{"compound": "fluorinated MgO(111), with 13.1 bridging F per nm², after adsorbing 6.6 HF per nm²", "system": "0.92 nm² cell", "method": "r2SCAN+rVV10", "remark": "a rebuilt layer, which a real surface needn't reach", "Q_Bader (mean, before modification) of surface Mg that ends up bonded to 1 added F [e]": 1.75, "mean QTAIM (Bader) atomic charge of surface Mg in the modified surface, 1 added F attached [e]": 1.75, "pre-modification mean length of intact back-bonds to F and O at surface Mg sites that receive 1 added F [Å]": 2.078, "bond distance averaged over the intact back bonds from surface Mg carrying 1 added F to its F and O neighbors, after modification [Å]": 2.067}
{"compound": "hexagonal La2O3(0001), originally bare, with an adsorbed HF density of 5.8 nm⁻²", "system": "1.20 nm² surface cell", "method": "r2SCAN+rVV10", "remark": "a rebuilt layer, which a real surface needn't reach", "Q_Bader (mean, before modification) of surface La that ends up bonded to 1 added F [e]": 2.09, "mean QTAIM (Bader) atomic charge of surface La in the modified surface, 1 added F attached [e]": 2.16, "mean La–O back-bond length before modification, for back bonds that stay intact, surface La bonded to 1 of the added F [Å]": 2.497, "average backbond length to O after the modification for surface La bound to 1 of the added F (intact backbonds only) [Å]": 2.459}